Compound; Symmetry; measured; Theory; Remark; Result
LiMg2Si; Fm-3m; -; HSE; -; net magnetic moment 0.0 μB per atom
MgAu8Sb; P4/m; -; r2SCAN+rVV10; -; bulk modulus 137 GPa
La12Ni5Sn2; Imm2, orthorhombic; -; r²SCAN; -; net magnetic moment 0.0 μB per atom
Al6Cs4O11; C2/m, monoclinic; -; r²SCAN; -; net magnetic moment 0.0 μB per atom
PrAuBi2; P4/nmm; -; r2SCAN+rVV10; 4f moments left out; net magnetic moment 0.0 μB per atom
TiCoH3; Cmcm; -; GGA-PBEsol; the magnetic order is undecided; net magnetic moment 0.1 μB per atom
ordered ReTe1.5S0.5; P-1, triclinic; -; r2SCAN+rVV10; -; volume 24 Å³ per atom
LuSiZn; P6_3/mmc, hexagonal; -; r²SCAN; -; volume 18 Å³ per atom
As2BaHgMg; I-4m2, tetragonal; -; r2SCAN+rVV10; -; volume 26 Å³ per atom
Cl6Rb2W; I4/mmm, tetragonal; -; r2SCAN+rVV10; -; "largest atomic moment 1.16 μB; magnetisation 0.00 T"
LiP2Rb2Y; P-4m2, tetragonal; -; DD-RSH-CAM with spin-orbit coupling; -; calculated band gap 3.0 eV
B8Rh3Ta7; P6/mmm, hexagonal; -; GGA-PBE; -; "density 13.34 g/cm³; energy above competing phases 43 meV/atom; cohesive energy 7.59 eV/atom; states at Fermi level 0.51 per eV per atom"
AcO6Ra2Ta; R3, rhombohedral; -; r2SCANh; -; "calculated least direct gap 5.02 eV; density 8.88 g/cm³; energy above competing phases 102 meV/atom"
AlCrF6Na; C2/c, monoclinic; -; r2SCAN+U; -; formation energy -3.3 eV per atom
AuNa3O3; P4_2/mnm, tetragonal; -; r²SCAN; -; formation energy -1.2 eV per atom
Ac2O4Ra; I-42d, tetragonal; -; r²SCAN; -; formation energy -3.2 eV per atom
CaCrLaO4; Aem2, orthorhombic; -; GGA-PBE; -; formation energy -2.8 eV per atom
Ti2WAl; I4/mmm; -; r²SCAN; -; calculated band gap 0.0 eV
KTlCl2; R-3m; -; r2SCAN+rVV10; -; "density 4.17 g/cm³; energy above competing phases 21 meV/atom; cohesive energy 3.21 eV/atom"
F5H4K; C2/m, monoclinic; -; HSE; -; calculated least direct gap 9.44 eV
H8MnPu; Fm-3m, cubic; -; r²SCAN; -; "largest atomic moment 4.75 μB; magnetisation 0.83 T; size of the spin polarisation at Fermi level 93 %; lead of parallel spins over the best other order 15 meV per magnetic atom"
vanadium difluoride (VF2); P4_2/mnm, tetragonal; density = 3960 kg/m³ (tetragonal); r2SCAN+U; -; "density 3.94 g/cm³; energy above competing phases -117 meV/atom"
RhIrBeAl; I4/mmm; -; r²SCAN; -; bulk modulus 236 GPa
K2N4WZr; I-4, tetragonal; -; G0W0@r2SCAN; -; calculated excess of the least direct gap over the band gap by G0W0, before the exciton 0.04 eV